First-principles data

FePd (space group Pm-3m) / SCAN (remark: not the ground state) / DOS near E_F (about ±0.2 eV): 1.003 states/eV per atom / average v_F: 3.693 10⁵ m/s / spin polarization around the Fermi energy: -72.14 % / maximum spin magnetic moment on a single atom: 3.237 μB; vs expt.: FePd (CuAu (L1_0) type, ordered, P4/mmm): ordered moment 2.9 μB (for Fe, extrapolated to 0 K, neutron diffraction and magnetization)
NbW7 (space group #123), at 8 GPa / HISS+SOC / DOS near E_F (about ±0.2 eV): 0.225 states/eV per atom
Ru2NiAl4 (space group R-3m) / r2SCAN / DOS near E_F (about ±0.2 eV): 0.444 states/eV per atom / Hill-averaged shear modulus G_H: 62.31 GPa / polycrystalline Young's modulus (Hill): 166.2 GPa / elastic tensor component C11: 276.4 GPa / elastic tensor component C12: 120.5 GPa / elastic tensor component C13: 123.5 GPa
Nb2Ru3IrCo2 (space group #25), at 10 GPa / LDA / DOS near E_F (about ±0.2 eV): 0.960 states/eV per atom
K2Pd (space group #191) / HSE06 / DOS near E_F (about ±0.2 eV): 0.301 states/eV per atom / average v_F: 7.882 10⁵ m/s / elastic tensor component C11: 19.78 GPa / elastic tensor component C12: 21.75 GPa / elastic tensor component C13: 5.42 GPa / elastic tensor component C33: 19.99 GPa
Ni2CoAl3 (space group #156) / AM05 / DOS near E_F (about ±0.2 eV): 0.740 states/eV per atom / spin polarization around the Fermi energy: -39.82 % / maximum spin magnetic moment on a single atom: 1.259 μB
Bi2PS (space group #166), at the lattice parameters of Bi2AsS / LDA (remark: doubtful) / DOS near E_F (about ±0.2 eV): 0.527 states/eV per atom
MgReS4 (space group #65) / r2SCAN / DOS near E_F (about ±0.2 eV): 0.351 states/eV per atom / spin polarization around the Fermi energy: 36.15 % / maximum spin magnetic moment on a single atom: 0.960 μB
Zr5S4 (space group #87), +0.75% biaxial strain parallel to (001) / r²SCAN-L / DOS near E_F (about ±0.2 eV): 0.748 states/eV per atom
TiHf5NiPt (space group #25) / r2SCAN / DOS near E_F (about ±0.2 eV): 1.109 states/eV per atom
Ag2Te2Se (space group #12), -3% biaxial strain parallel to (001) / M11-L / DOS near E_F (about ±0.2 eV): 0.568 states/eV per atom
MoCo5 (space group #65) / HSE06 (remark: doubtful: it relaxed to a cell whose proportions differ from the given one's by over 8%) / DOS near E_F (about ±0.2 eV): 0.455 states/eV per atom / spin polarization around the Fermi energy: -26.64 % / maximum spin magnetic moment on a single atom: 2.171 μB